Calculated properties

bond scission in SiI2* yielding SiI* + I* on Si-terminated TiSi(210) (axes chosen so that b < c < a)
functional: RPBE//rev-vdW-DF2
remark: the top lies below the separated reactants or products
apparent activation energy relative to the gas-phase reactant: -1.68 eV